First-principles data

[RPBE on r2SCAN geometries] orthorhombic Si2Zr (space group Cmcm), Ni solute, chemical-potential range limited by precipitation of the pure elements or by vacancies forming spontaneously, without other compounds as competing phases (remark: the same calculation in r2SCAN missed its lab check): activation energy for Zr-vacancy-mediated diffusion at equilibrium under Zr-rich conditions, referenced to the most stable site = 9.55 eV, Q (V_Si mechanism, equilibrium, Zr-rich, from the most stable site) = 1.23 eV, Q (V_Zr mechanism, equilibrium, Si-rich, from the most stable site) = 6.20 eV, activation energy for Si-vacancy-mediated diffusion at equilibrium under Si-rich conditions, referenced to the most stable site = 2.87 eV